Compound, System, Functional, Remark, Stable charge state q at E_F = E_V (amorphous In2O3) [e], Stable defect charge for the Fermi level at the bottom of the conduction band of amorphous In2O3 [e]
V_O + N near the interface of a-HfO2 on a-In2O3, "z = 1.3 Å into amorphous In2O3, with z = 0 at interface 1", HISS, one site in one model; shallow levels aren't counted; includes a wider rearrangement of the stack, 4, 3